Calculated properties

(11-20) CdHg$_2$ZnS$_4$ surface (space group P3m1, #156), 10.1 Å thin film by GGA-PBEsol → γ$_{surf}$ 0.27 J/m2
(110) Nb$_3$Ni$_2$ surface (space group I4/mmm, #139), 9.0 Å thin film by AM05 (remark: doubtful: it includes the strain energy of another functional's geometry) → γ$_{surf}$ 2.43 J/m2
MgZn3SeTe3 (space group Cm), (010) surface, 8.5 Å film by r2SCAN+D3(BJ) (remark: doubtful: it includes the strain energy of another functional's geometry) → γ$_{surf}$ 0.39 J/m2
PdNi2Sn4 (space group C2/m), (110) surface, 7.8 Å film by PET-MAD-S 1.6 (machine-learned potential) → γ$_{surf}$ 1.07 J/m2
(100) Hf$_2$Ni$_2$Sn surface (space group P4$_2$/mnm, #136), 14.0 Å thin film by SevenNet-l3i5 (machine-learned potential) → γ$_{surf}$ 1.30 J/m2
(110) Co$_2$CuAl$_3$ surface (space group P4/mmm, #123), 6.0 Å thin film by GGA-PBEsol → γ$_{surf}$ 2.06 J/m2
Ta2N (space group P-31m), (11-20) surface, 5.3 Å film by N12 (remark: doubtful: it includes the strain energy of another functional's geometry) → γ$_{surf}$ 3.44 J/m2
HfNbN2 (space group Pbcm), (100) surface, 12.2 Å film by r²SCAN → γ$_{surf}$ 2.59 J/m2